First-principles data

gas-phase ligand exchange TiCpCl3 + AlCl3 → TiCl4 + AlCpCl2 | transition-state theory with Eckart tunneling on r2SCAN-D4//ωB97X-D3(BJ) (remark: not checked against measurements) | log10 rate constant (cm3 molecule-1 s-1, 100 °C, high-P limit) -26.4 | log10 rate constant (cm3 molecule-1 s-1, 200 °C, high-P limit) -24.2 | log10 rate constant (cm3 molecule-1 s-1, 300 °C, high-P limit) -22.8 | log10 rate constant (cm3 molecule-1 s-1, 400 °C, high-P limit) -21.8
gas-phase formation of Mo(HCOO)F4 and HF from MoF5 and HCOOH by protonolysis | transition-state theory with Eckart tunneling on CCSD(T)//ωB97X-D3(BJ) (remark: the same calculation in ωB97M-V missed its lab check on rates; a lower saddle may exist; overstated, as the saddle lies below the reactants; its basis overbinds saddles with such heavy atoms, so the barrier is probably too low) | log10 rate constant (cm3 molecule-1 s-1, 100 °C, high-P limit) -12.3 | log10 rate constant (cm3 molecule-1 s-1, 200 °C, high-P limit) -12.7 | log10 rate constant (cm3 molecule-1 s-1, 300 °C, high-P limit) -13.0 | log10 rate constant (cm3 molecule-1 s-1, 400 °C, high-P limit) -13.1
gas-phase abstraction SiH(N(CH3)2)3 + CH3 → Si(N(CH3)2)3 + CH4 | transition-state theory with Eckart tunneling on PBE0-D3(BJ)//ωB97X-D3(BJ) | log10 rate constant (cm3 molecule-1 s-1, 100 °C, high-P limit) -15.1 | log10 rate constant (cm3 molecule-1 s-1, 200 °C, high-P limit) -14.6 | log10 rate constant (cm3 molecule-1 s-1, 300 °C, high-P limit) -14.2 | log10 rate constant (cm3 molecule-1 s-1, 400 °C, high-P limit) -13.9
gas-phase formation of TiBr2Cl2 and HBr from TiBr3Cl and HCl by protonolysis | transition-state theory with Eckart tunneling on PBE0-D3(BJ)//ωB97X-D3(BJ) (remark: the same calculation in ωB97M-V missed its lab check on rates) | log10 rate constant (cm3 molecule-1 s-1, 100 °C, high-P limit) -19.1 | log10 rate constant (cm3 molecule-1 s-1, 200 °C, high-P limit) -17.7 | log10 rate constant (cm3 molecule-1 s-1, 300 °C, high-P limit) -16.7 | log10 rate constant (cm3 molecule-1 s-1, 400 °C, high-P limit) -16.0
gas-phase reaction of RhH(CO)3 with Si2H6 giving the oxidative-addition product RhH(SiH3)2(CO)3 | transition-state theory with Eckart tunneling on r2SCAN-D4//ωB97X-D3(BJ) (remark: the same calculation in ωB97M-V missed its lab check on rates; may be far slower at low pressure) | log10 rate constant (cm3 molecule-1 s-1, 100 °C, high-P limit) -15.9 | log10 rate constant (cm3 molecule-1 s-1, 200 °C, high-P limit) -15.6 | log10 rate constant (cm3 molecule-1 s-1, 300 °C, high-P limit) -15.4 | log10 rate constant (cm3 molecule-1 s-1, 400 °C, high-P limit) -15.2
the gas-phase protolysis SiF2(NH2)2 + NH3 → SiF(NH2)3 + HF | transition-state theory with Eckart tunneling on CCSD(T)//ωB97X-D3(BJ) (remark: the same calculation in ωB97M-V missed its lab check on rates) | log10 rate constant (cm3 molecule-1 s-1, 100 °C, high-P limit) -27.6 | log10 rate constant (cm3 molecule-1 s-1, 200 °C, high-P limit) -24.8 | log10 rate constant (cm3 molecule-1 s-1, 300 °C, high-P limit) -22.9 | log10 rate constant (cm3 molecule-1 s-1, 400 °C, high-P limit) -21.5
gas-phase proton-transfer ligand exchange between MoOCl4 and CH3C(O)OH forming MoO(CH3C(O)O)Cl3 + HCl | transition-state theory with Eckart tunneling on PW6B95-D3(BJ)//ωB97X-D3(BJ) (remark: the same calculation in ωB97M-V missed its lab check on rates; overstated, as the saddle lies below the reactants) | log10 rate constant (cm3 molecule-1 s-1, 100 °C, high-P limit) -13.6 | log10 rate constant (cm3 molecule-1 s-1, 200 °C, high-P limit) -13.8 | log10 rate constant (cm3 molecule-1 s-1, 300 °C, high-P limit) -13.9 | log10 rate constant (cm3 molecule-1 s-1, 400 °C, high-P limit) -14.0
the gas-phase protolysis W(NH2)Cl4 + NH3 → W(NH2)2Cl3 + HCl | transition-state theory with Eckart tunneling on PW6B95-D3(BJ)//ωB97X-D3(BJ) (remark: the same calculation in ωB97M-V missed its lab check on rates; strong spin-orbit coupling is left out) | log10 rate constant (cm3 molecule-1 s-1, 100 °C, high-P limit) -18.2 | log10 rate constant (cm3 molecule-1 s-1, 200 °C, high-P limit) -17.2 | log10 rate constant (cm3 molecule-1 s-1, 300 °C, high-P limit) -16.5 | log10 rate constant (cm3 molecule-1 s-1, 400 °C, high-P limit) -16.0
gas-phase formation of SiH2ClCH3 and CH4 from SiHCl(CH3)2 and H2 by protonolysis | transition-state theory with Eckart tunneling on PBE0-D3(BJ)//ωB97X-D3(BJ) (remark: the same calculation in ωB97M-V missed its lab check on rates) | log10 rate constant (cm3 molecule-1 s-1, 100 °C, high-P limit) -48.5 | log10 rate constant (cm3 molecule-1 s-1, 200 °C, high-P limit) -41.0 | log10 rate constant (cm3 molecule-1 s-1, 300 °C, high-P limit) -36.0 | log10 rate constant (cm3 molecule-1 s-1, 400 °C, high-P limit) -32.5
the gas-phase oxidative addition Ir(EtCp)(CO) + CH4 → IrH(EtCp)(CH3)(CO) | transition-state theory with Eckart tunneling on PBE0-D3(BJ)//ωB97X-D3(BJ) (remark: the same calculation in ωB97M-V missed its lab check on rates; needs a change of spin, so may be far slower; may be far slower at low pressure; a path in another spin may be far faster; strong spin-orbit coupling is left out) | log10 of the high-pressure-limit rate constant (cm³ molecule⁻¹ s⁻¹) for the triplet pathway at 100 °C -31.6 | log10 of the high-pressure-limit rate constant (cm³ molecule⁻¹ s⁻¹) for the triplet pathway at 200 °C -27.6 | log10 of the high-pressure-limit rate constant (cm³ molecule⁻¹ s⁻¹) for the triplet pathway at 300 °C -24.9 | log10 of the high-pressure-limit rate constant (cm³ molecule⁻¹ s⁻¹) for the triplet pathway at 400 °C -22.9
gas-phase abstraction Rh(acac)(cod) + CH3 → Rh(CH3C(O)CHC(CH2)O)(cod) + CH4, acac: acetylacetonate, cod: 1,5-cyclooctadiene | transition-state theory with Eckart tunneling on r2SCAN-D4//ωB97X-D3(BJ) (remark: not checked against measurements) | log10 rate constant (cm3 molecule-1 s-1, 100 °C, high-P limit) -15.7 | log10 rate constant (cm3 molecule-1 s-1, 200 °C, high-P limit) -15.2 | log10 rate constant (cm3 molecule-1 s-1, 300 °C, high-P limit) -14.9 | log10 rate constant (cm3 molecule-1 s-1, 400 °C, high-P limit) -14.6
gas-phase formation of GeH3OC(CH3)(O) and H2 from GeH4 and CH3C(O)OH by protonolysis | transition-state theory with Eckart tunneling on PW6B95-D3(BJ)//ωB97X-D3(BJ) (remark: the same calculation in ωB97M-V missed its lab check on rates) | log10 rate constant (cm3 molecule-1 s-1, 100 °C, high-P limit) -33.6 | log10 rate constant (cm3 molecule-1 s-1, 200 °C, high-P limit) -29.3 | log10 rate constant (cm3 molecule-1 s-1, 300 °C, high-P limit) -26.4 | log10 rate constant (cm3 molecule-1 s-1, 400 °C, high-P limit) -24.4
gas-phase ligand exchange SiH2F2 + SiH4 → SiH3F + SiH3F | transition-state theory with Eckart tunneling on ωB97M-V//ωB97X-D3(BJ) (remark: not checked against measurements) | log10 rate constant (cm3 molecule-1 s-1, 100 °C, high-P limit) -36.2 | log10 rate constant (cm3 molecule-1 s-1, 200 °C, high-P limit) -31.2 | log10 rate constant (cm3 molecule-1 s-1, 300 °C, high-P limit) -28.0 | log10 rate constant (cm3 molecule-1 s-1, 400 °C, high-P limit) -25.7
gas-phase ligand exchange SiBr4 + Al(N(CH3)2)3 → SiBr3N(CH3)2 + Al(N(CH3)2)2Br | transition-state theory with Eckart tunneling on ωB97M-V//ωB97X-D3(BJ) (remark: not checked against measurements) | log10 rate constant (cm3 molecule-1 s-1, 100 °C, high-P limit) -17.3 | log10 rate constant (cm3 molecule-1 s-1, 200 °C, high-P limit) -17.0 | log10 rate constant (cm3 molecule-1 s-1, 300 °C, high-P limit) -16.7 | log10 rate constant (cm3 molecule-1 s-1, 400 °C, high-P limit) -16.6
the gas-phase silylation MoI4 + SiH2Cl2 → Mo(SiHCl2)I3 + HI | transition-state theory with Eckart tunneling on ωB97M-V//ωB97X-D3(BJ) (ωB97X-V for some structures) (remark: not checked against measurements) | log10 rate constant (cm3 molecule-1 s-1, 100 °C, high-P limit) -31.2 | log10 rate constant (cm3 molecule-1 s-1, 200 °C, high-P limit) -27.6 | log10 rate constant (cm3 molecule-1 s-1, 300 °C, high-P limit) -25.3 | log10 rate constant (cm3 molecule-1 s-1, 400 °C, high-P limit) -23.6
gas-phase reaction MoO2(acac)2 + cyclo[NHSiH2NHSiH2] → MoO(cyclo[NSiH2NHSiH2])(acac)2(OH), second reactant: a molecular model of a silazane ring of two Si; surface modeled: silicon nitride; acac: acetylacetonate | transition-state theory with Eckart tunneling on PBE0-D3(BJ)//ωB97X-D3(BJ) (remark: not checked against measurements; a structure keeps a stray imaginary mode) | log10 rate constant (cm3 molecule-1 s-1, 100 °C, high-P limit) -32.4 | log10 rate constant (cm3 molecule-1 s-1, 200 °C, high-P limit) -29.2 | log10 rate constant (cm3 molecule-1 s-1, 300 °C, high-P limit) -27.0 | log10 rate constant (cm3 molecule-1 s-1, 400 °C, high-P limit) -25.4
gas-phase formation of SiCl2(OH)2 and HCl from SiCl3OH and H2O by protonolysis | transition-state theory with Eckart tunneling on r2SCAN-D4//ωB97X-D3(BJ) (remark: the same calculation in ωB97M-V missed its lab check on rates; part of the path wasn't followed, so the barrier may be higher) | log10 rate constant (cm3 molecule-1 s-1, 100 °C, high-P limit) -22.9 | log10 rate constant (cm3 molecule-1 s-1, 200 °C, high-P limit) -21.1 | log10 rate constant (cm3 molecule-1 s-1, 300 °C, high-P limit) -19.8 | log10 rate constant (cm3 molecule-1 s-1, 400 °C, high-P limit) -19.0
the gas-phase abstraction Pt(CH3)2(CO)2 + Cl → Pt(CH2)(CH3)(CO)2 + HCl | transition-state theory with Eckart tunneling on PBE0-D3(BJ)//ωB97X-D3(BJ) (remark: not checked against measurements; overstated, as the saddle lies below the reactants) | log10 rate constant (cm3 molecule-1 s-1, 100 °C, high-P limit) -9.4 | log10 rate constant (cm3 molecule-1 s-1, 200 °C, high-P limit) -9.4 | log10 rate constant (cm3 molecule-1 s-1, 300 °C, high-P limit) -9.3 | log10 rate constant (cm3 molecule-1 s-1, 400 °C, high-P limit) -9.3
OsO4 + GeH4 → OsO2(GeH3O)(OH) (addition, gas phase) | transition-state theory with Eckart tunneling on CCSD(T)//ωB97X-D3(BJ) (remark: not checked against measurements; may be far slower at low pressure; its basis overbinds saddles with such heavy atoms, so the barrier is probably too low) | log10 rate constant (cm3 molecule-1 s-1, 100 °C, high-P limit) -21.7 | log10 rate constant (cm3 molecule-1 s-1, 200 °C, high-P limit) -19.7 | log10 rate constant (cm3 molecule-1 s-1, 300 °C, high-P limit) -18.4 | log10 rate constant (cm3 molecule-1 s-1, 400 °C, high-P limit) -17.4
gas-phase protolysis NbCp(CO)4 + HCOOH → Nb(HCOO)(CO)4 + CpH | transition-state theory with Eckart tunneling on PW6B95-D3(BJ)//ωB97X-D3(BJ) (remark: the same calculation in ωB97M-V missed its lab check on rates) | log10 rate constant (cm3 molecule-1 s-1, 100 °C, high-P limit) -36.1 | log10 rate constant (cm3 molecule-1 s-1, 200 °C, high-P limit) -31.7 | log10 rate constant (cm3 molecule-1 s-1, 300 °C, high-P limit) -28.8 | log10 rate constant (cm3 molecule-1 s-1, 400 °C, high-P limit) -26.7
gas-phase ligand exchange Co(EtCp)2 + AlH3 → CoH(EtCp) + AlH2(EtCp) | transition-state theory with Eckart tunneling on PBE0-D3(BJ)//ωB97X-D3(BJ) (remark: not checked against measurements; needs a change of spin, so may be far slower; another path, which needs no crossing of spins, may set the rate; overstated, as the saddle lies below the reactants) | log₁₀ k_∞(100 °C) on the quartet PES (k_∞ in cm³ molecule⁻¹ s⁻¹) -14.9 | log₁₀ k_∞(200 °C) on the quartet PES (k_∞ in cm³ molecule⁻¹ s⁻¹) -12.9 | log₁₀ k_∞(300 °C) on the quartet PES (k_∞ in cm³ molecule⁻¹ s⁻¹) -12.1 | log₁₀ k_∞(400 °C) on the quartet PES (k_∞ in cm³ molecule⁻¹ s⁻¹) -12.2
gas-phase abstraction Ti(CH3CH(CH3)O)4 + CH3 → Ti(CH3CH(CH2)O)(CH3CH(CH3)O)3 + CH4 | transition-state theory with Eckart tunneling on ωB97M-V//ωB97X-D3(BJ) (remark: not checked against measurements) | log10 rate constant (cm3 molecule-1 s-1, 100 °C, high-P limit) -20.1 | log10 rate constant (cm3 molecule-1 s-1, 200 °C, high-P limit) -18.9 | log10 rate constant (cm3 molecule-1 s-1, 300 °C, high-P limit) -18.0 | log10 rate constant (cm3 molecule-1 s-1, 400 °C, high-P limit) -17.3
insertion reaction GeCl4 + SiHCl → GeCl3SiHCl2 in the gas phase | transition-state theory with Eckart tunneling on ωB97M-V//ωB97X-D3(BJ) (remark: this method missed its lab check on rates; may be far slower at low pressure) | log10 rate constant (cm3 molecule-1 s-1, 100 °C, high-P limit) -15.2 | log10 rate constant (cm3 molecule-1 s-1, 200 °C, high-P limit) -15.0 | log10 rate constant (cm3 molecule-1 s-1, 300 °C, high-P limit) -14.8 | log10 rate constant (cm3 molecule-1 s-1, 400 °C, high-P limit) -14.7
gas-phase formation of AlH2(CH3) and CH4 from AlH(CH3)2 and H2 by protonolysis | transition-state theory with Eckart tunneling on PW6B95-D3(BJ)//ωB97X-D3(BJ) (remark: the same calculation in ωB97M-V missed its lab check on rates) | log10 rate constant (cm3 molecule-1 s-1, 100 °C, high-P limit) -26.8 | log10 rate constant (cm3 molecule-1 s-1, 200 °C, high-P limit) -23.8 | log10 rate constant (cm3 molecule-1 s-1, 300 °C, high-P limit) -21.8 | log10 rate constant (cm3 molecule-1 s-1, 400 °C, high-P limit) -20.3